r2SCAN and r2SCAN+rVV10 predicts that SrInBF6 (P1) has a highest polar LO phonon frequency of 1162 cm⁻¹.
r²SCAN predicts that half-Heusler PtLuSb (temperature: 600 K) has a lattice contribution to the thermal conductivity of 3.7 W/m-K, a lattice thermal conductivity κ_pure of isotopically pure material of 3.7 W/m-K, a phonon thermal conductivity κph in grains of size 100 nm of 2.7 W/m-K, a lattice component of thermal diffusivity of 2.0 mm²/s, a volumetric heat capacity at constant volume of 1.80 MJ/(m³ K) and a heat-capacity-weighted anharmonic phonon linewidth as a percentage of frequency of 1.6.
r²SCAN gives TaMo3 (Immm) a λe-ph of 0.24, a relative contribution of the three lowest phonon branches to λ of 26 %, a superconducting transition temperature of 0.00 K, a superconducting critical temperature Tc (anisotropic calculation) of 0.00 K, a phonon-enhanced Sommerfeld coefficient of 4.9 mJ/(K² mol of formula units) and a density of states at the Fermi level for both spins of 0.42 per eV per atom.
r2SCAN+rVV10 predicts that ZnCdSe2 (Pmn21) has a pressure coefficient of the highest-frequency mode of 6.0 cm-1/GPa, a Grüneisen parameter of the highest-frequency mode of 1.64, a smallest Gruneisen parameter of phonon modes at 50 cm-1 and above of -1.7 and a volumetric elastic modulus of 60 GPa.
HSE06 with spin–orbit coupling predicts that Al2Sr3As4 (C2/c) has a Seebeck coefficient S of the undoped material in its most conductive direction at 900 K of 590 μV K⁻¹, an undoped Seebeck coefficient along the second-best conducting direction at 900 K of -169 μV K⁻¹ and an undoped Seebeck coefficient along the third-best conducting direction at 900 K of -68 μV K⁻¹.
r²SCAN gives K3Cu3P2 (R-3m) a root-mean-square displacement of K along one axis at 0 K of 0.067 Å, a root-mean-square displacement of Cu along one axis at 0 K of 0.054 Å and a root-mean-square displacement of P along one axis at 0 K of 0.056 Å.
r²SCAN predicts that In3PS3 (Pmn21) (remark: signs depend on the cell's orientation) has a second-harmonic generation coefficient d31 of 29.2 pm/V, a second-harmonic generation coefficient d32 of -25.7 pm/V and a second-harmonic generation coefficient d33 of 7.68 pm/V.
PBEsol with spin–orbit coupling predicts that Heusler SnCuRh2 (Fm-3m) has a plasma frequency of 4.9 eV, a root-mean-square Fermi velocity of 0.56 ×10⁶ m/s, a density of states at the Fermi level for both spins of 0.42 per eV per atom, a λe-ph of 0.10, an electron-phonon coupling parameter for transport of 0.11 and a λtr-weighted median phonon energy of 14 meV.
r2SCAN with spin–orbit coupling gives holes in MgCa4S5 (Immm) a maximum power factor divided by relaxation time at room temperature of 8.9 ×10¹⁰ W/(m K² s), a maximum power factor divided by relaxation time at 600 K of 25 ×10¹⁰ W/(m K² s) and a maximum power factor divided by relaxation time at 900 K of 40 ×10¹⁰ W/(m K² s).
r²SCAN gives TaMg2N3 (C2/c) (temperature: 600 K) a cubic anharmonic force as a percentage of the harmonic force at classical thermal displacements of 19, a four-phonon scattering as a percentage of all scattering of heat-carrying phonons of 7 and a coherences' conductivity κC as a percentage of total lattice thermal conductivity of 6.
r²SCAN gives Ca3(BO3)As (P63/mmc) a cV(298 K) of 0.600 J g⁻¹ K⁻¹.
r²SCAN gives Sn2CaBaO6 (Pmn21) a single-crystal elastic constant C11 of 273 GPa, a single-crystal elastic constant C12 of 95.7 GPa, a single-crystal elastic constant C13 of 103 GPa, a single-crystal elastic constant C22 of 279 GPa, a single-crystal elastic constant C23 of 96.6 GPa and a single-crystal elastic constant C33 of 270 GPa.